Calculated properties

At the PET-OMAD-S (machine-learned potential) level, indium gallium aluminum arsenide (InGa2AlAs4) (P-42m) shows a GH of 32.28 GPa, a Hill-averaged Young's modulus of 82.24 GPa, an elastic stiffness coefficient c11 of 88.06 GPa, an elastic stiffness coefficient c12 of 45.87 GPa, an elastic stiffness coefficient c13 of 46.95 GPa and an elastic stiffness coefficient c33 of 90.32 GPa.
At the DFT (PBEsol) level, strontium palladium phosphide (SrPd2P2) (I4/mmm) shows a DOS within ~0.2 eV of EF of 0.366 states/eV per atom, a GH of 56.85 GPa, a Hill-averaged Young's modulus of 147.1 GPa, an elastic stiffness coefficient c11 of 187.8 GPa, an elastic stiffness coefficient c12 of 66.15 GPa and an elastic stiffness coefficient c13 of 90.84 GPa.